First-principles data

## CuAu-ordered copper aluminum selenide, +1.6% [110] uniaxial strain
rVV10 results
energy relative to the unstrained cell: 0.386 meV/atom
uniaxial stress, positive in tension: 0.356 GPa

## Ge2Sn4Se5Te (space group P3m1), -0.5% biaxial strain in the (11-20) plane
PBEsol results
energy relative to the unstrained cell: 0.357 meV/atom
mean in-plane stress, positive in tension: -0.466 GPa

## Al$_{4}$NAs$_{3}$ (space group Amm2), (001)-plane biaxial strain: +1%
PBEsol results
energy relative to the unstrained cell: 1.037 meV/atom
mean in-plane stress, positive in tension: 0.870 GPa

## 8H-carborundum, (0001)-plane biaxial strain: +0.5%
GFN1-xTB (tight binding) results
energy relative to the unstrained cell: 0.858 meV/atom
mean in-plane stress, positive in tension: 2.421 GPa

## MnPtNi4 (space group Cmmm), +0.75% uniaxial strain along [100]
SevenNet-l3i5 (machine-learned potential) results
energy relative to the unstrained cell: 0.279 meV/atom
uniaxial stress, positive in tension: 1.045 GPa

## lithium metastannate (space group Cmmm), uniaxially strained by +2.4% along [100], zero transverse strain
r²SCAN results
energy relative to the unstrained cell: 5.193 meV/atom
uniaxial stress, positive in tension: 6.394 GPa

## In$_{3}$AlP$_{3}$Sb (space group Pmm2), (100)-plane biaxial strain: +3%
vdW-DF2 results
energy relative to the unstrained cell: 15.10 meV/atom
mean in-plane stress, positive in tension: 2.665 GPa

## zinc carbodiimide (space group R-3m), -2.4% biaxial strain in (11-20), no Poisson relaxation
r²SCAN results
energy relative to the unstrained cell: 15.49 meV/atom
mean in-plane stress, positive in tension: -10.08 GPa